1. Mn3FeB16 (P2/m, monoclinic): DFT (r2SCAN) (remark: the magnetic order is undecided) spin polarization ratio at the Fermi energy (absolute value) 3 %, energy gain of the FM state over the most stable alternative spin configuration -10 meV per magnetic atom
2. CrC3O6 (P-1): r²SCAN+U+rVV10 (remark: the magnetic order is undecided) spin polarization ratio at the Fermi energy (absolute value) 2 %
3. LaHg2 (P6/mmm, hexagonal): DFT (r2SCAN) spin polarization ratio at the Fermi energy (absolute value) 23 %, energy gain of the FM state over the most stable alternative spin configuration 8 meV per magnetic atom
4. Ti3Ta3Mn6Ge5Si (Amm2, orthorhombic): DFT (r2SCAN) spin polarization ratio at the Fermi energy (absolute value) 3 %, energy gain of the FM state over the most stable alternative spin configuration 53 meV per magnetic atom
5. Ru3O4 (P2/m): DFT (r2SCAN) spin polarization ratio at the Fermi energy (absolute value) 5 %
6. Fe4Ni2Pt (P4/mmm, tetragonal): DFT (r2SCAN) spin polarization ratio at the Fermi energy (absolute value) 53 %